Simulation summary

| Formula | Case | Method | Remark | Energy of the transition state less that on the clean surface, both relative to the gas [eV] |
|---|---|---|---|---|
| reaction Ru(CH2CHCHCH2)(PhEt)* → Ru(cyclo[C(CH2CH2)CHCHCHCHCH])(CH2CHCHCH2)* + H* on Ru(10-15) precovered with 5.9 O per nm² | 1.69 nm² cell, PhEt: ethylbenzene | RPBE//rev-vdW-DF2 | the layer rearranges into a higher form than its reference, and a lower one may exist; the search may have missed a lower arrangement of the layer; it binds differently on the clean surface | 1.66 |
| reaction Ni(iPr-dad)2* → Ni(iPr-dad)* + iPr-dad* on Al/Ni-terminated NiAl(110) precovered with 1.8 CH3CH(CH2)CH3 per nm² | 1.64 nm² cell, iPr-dad: 1,4-diisopropyl-1,4-diazabutadiene | RPBE//rev-vdW-DF2 | DFT didn't follow the whole path; the clean surface's value is doubtful | 1.80 |